| Crystal | Space group | Method | dω/dP of the highest-frequency phonon [cm-1/GPa] | Mode gamma of the highest-energy phonon | Lowest mode Grüneisen parameter γ_i, excluding modes below 50 cm-1 | Bulk modulus B [GPa] | lab value |
|---|---|---|---|---|---|---|---|
| Sr3SnN | #221 | r2SCAN+rVV10 | 7.6 | 1.48 | 0.0 | 47 | - |
| YNiP | #194 | r2SCAN | 4.5 | 1.65 | 0.1 | 128 | - |
| hcp rhenium | #194 | r2SCAN | 0.6 | 2.10 | 2.1 | 389 | bulk modulus = 372 GPa (hcp) |
| Cd3O2S | #9 | r2SCAN | 8.2 | 1.61 | -2.3 | 88 | - |
| SrNbO3 | #62 | r2SCAN | 6.1 | 1.50 | 0.1 | 178 | - |
| copper magnesium tin selenide | #111 | r2SCAN | 8.5 | 1.65 | -2.4 | 60 | - |
| α-trizinc divanadate | - | r2SCAN | 3.4 | 0.49 | 0.01 | 130 | bulk modulus = 120 GPa (kagome staircase, orthorhombic, XRD under pressure) |
| rhombohedral C3S | #160 | r2SCAN | 7.2 | 0.80 | -5.5 | 108 | - |